Simulation summary

According to PET-OMAD-S (machine-learned potential), ordered Hf0.5Ti1.5Ga (Pmc21) has a lowest optical phonon at the zone centre (negative if imaginary) of 84.44 cm⁻¹.
At the OFR2 level, a neutral Cu-on-Pt antisite (CuPt) (next to 8 Al, 1 Cu and 2 Pt) in Pt4Cu2Al9 (P-1) (vs. pure elements, 30 atoms/cell) (remark: doubtful: it includes the strain energy of another functional's geometry) shows a formation energy of 2.06 eV.
At the WC level, a (111)-oriented antifluorite Mg2C surface (film thickness 15.7 Å) shows an ionization energy of 3.03 eV.
According to vdW-DF2, a (10-10) film of Ta2Fe3Co (about 12 Å thick (on the ordered crystal's own axes), with Ru for the outermost Fe) has a net magnetic moment of 0.43 μB/atom.
At the DFT (PBEsol) level, the (11-20) surface of CaHgO2 (P63/mmc) (5.3 Å film) shows an electron affinity of 2.37 eV.
At the BEEF-vdW level, a neutral O vacancy (site 2 of 2) in TiBiAl2O6 (R3) (40-atom cell, from the pure elements) (remark: doubtful: it includes the strain energy of another functional's geometry) shows a formation energy of 5.11 eV.
At the DFT (PBEsol) level, a neutral P-on-Ge antisite (PGe) in MgGeP2 (P-4m2) (vs. pure elements, 32 atoms/cell) shows a formation energy of 0.89 eV.
At the HSE06 hybrid DFT level, a Hf-for-vanadium substitution (Hf_V) (site 1 of 2) in monoclinic InVO4 (C2/m) (substitution level 1/4) (remark: doubtful: two programs disagree under PBEsol) shows a substitution energy of 0.33 eV.